Computed values

NiPd(101̄0) slab [P3̄m1], 7.0 Å film | DFT (PBE) | near-Fermi-level density of states (DOS, window half-width ≈ 0.2 eV) 1.702 states/eV per atom | spin polarization near E_F -70.81 % | maximum local spin moment 0.831 Bohr magnetons
GaSb (gallium antimonide) [I4̄m2], neutral vacant Sb site (Va(Sb)), under +3% of biaxial strain in the (001) plane, 32-atom cell, Ga-rich | DFT (PBEsol) | formation energy 2.79 eV
PbSnSSe [R3m], Ga substitutional on Sn (Ga(Sn)), 1 in 7 | PET-OMat-S (machine-learned potential) | substitution energy 0.36 eV
In₂SiGeO₇ [Imma] | SevenNet-0+D3(BJ) (machine-learned potential) | mean atomic volume 10.3 Å³/atom
InB₃N₂P₂ [Cm] | PET-OMAD-S (machine-learned potential) | mean atomic volume 12.8 Å³/atom
IrPt3 [P4/mmm], (110) surface, 5.9 Å film | DFT (PBE) | surface energy γ 2.03 J/m²
Ti₂Ru₃RhAl₂ [P4/mmm], Pd substitutional on Rh (Pd(Rh)), 1 in 4 | DFT (PBEsol) | near-Fermi-level density of states (DOS, window half-width ≈ 0.4 eV) 0.456 states/eV per atom
AlSc₂N₃(001) slab [I4/mmm], 19.6 Å film | DFT (PBE) | calculated energy gap 0.17 eV
Pt₃Se₅S [R3], isolated sheet, 2 layers | PBE+D3(BJ) | calculated energy gap 0.30 eV
In₄GaP₂As₃(100) slab [Imm2], 8.5 Å film | DFT (PBE) | EA 4.09 eV
Ba3Zn2As4 [C2/m], (010) surface, 6.8 Å film | DFT (PBE) | surface energy γ 0.61 J/m²
WC-type tantalum nitride(112̄0) slab, 5.9 Å film | DFT (PBEsol) | near-Fermi-level density of states (DOS, window half-width ≈ 0.2 eV) 0.560 states/eV per atom